## monoclinic ZrO2 (P2_1/c, No. 14), silicon–carbon defect pair (Si_Zr–C_O), charge -1, spin 1/2, on the O site with 4 Zr at a mean 2.21 Å, about C1 symmetry, nucleus: O with 3 Zr at 2.04 to 2.17 Å, 3.12 Å from the atom with the most spin
HSE06 results
remark: this charge is never the stable one
¹⁷O A_iso: -6.66 MHz
anisotropic part b of the ¹⁷O hyperfine interaction (A∥ = a_iso + 2b): -3.07 MHz
¹⁷O NQCC: -0.81 MHz
quadrupolar asymmetry parameter ηQ: 0.37
integrated spin magnetization in the atom's Voronoi volume: 0.024 electrons
Ns↑ − Ns↓ in the atom's PAW sphere: 0.001 electrons

## baddeleyite-type HfO2, lanthanum–lanthanum defect pair (La_Hf–La_Hf), charge -1, spin 1/2, about C1 symmetry, nucleus: O with 2 Hf at 2.15 to 2.16 Å and 1 La at 2.54 Å, with the most spin
HSE06 results
remark: this charge is never the stable one
¹⁷O A_iso: -48.0 MHz
anisotropic part b of the ¹⁷O hyperfine interaction (A∥ = a_iso + 2b): -122 MHz
¹⁷O NQCC: -14.3 MHz
quadrupolar asymmetry parameter ηQ: 0.31
integrated spin magnetization in the atom's Voronoi volume: 0.815 electrons
Ns↑ − Ns↓ in the atom's PAW sphere: 0.012 electrons

## α-Al2O3 (R-3c, No. 167), calcium–carbon defect pair (Ca_Al–C_Al), charge -1, spin 1/2, about C1 symmetry, nucleus: O with 3 Al at 1.78 to 1.85 Å, 2.48 Å from the atom with the most spin
DD-PBE0 on HSE06 geometries results
¹⁷O A_iso: -16.0 MHz
anisotropic part b of the ¹⁷O hyperfine interaction (A∥ = a_iso + 2b): -4.60 MHz
¹⁷O NQCC: 3.83 MHz
integrated spin magnetization in the atom's Voronoi volume: 0.028 electrons

## ordered Hf0.5Zr0.5O2 (Pc, No. 7), hydrogen–titanium defect pair (H_i–Ti_Hf), polar orthorhombic phase, Hf and Zr in alternate (001) planes, charge -3, spin 1, about C1 symmetry, nucleus: O with 2 Zr at 2.12 to 2.19 Å, 1 Ti at 2.18 Å and 1 Hf at 2.19 Å, 2.18 Å from the atom with the most spin
PBEsol on HSE06 geometries results
¹⁷O A_iso: 2.46 MHz
anisotropic part b of the ¹⁷O hyperfine interaction (A∥ = a_iso + 2b): 0.70 MHz
¹⁷O NQCC: -0.97 MHz
integrated spin magnetization in the atom's Voronoi volume: 0.030 electrons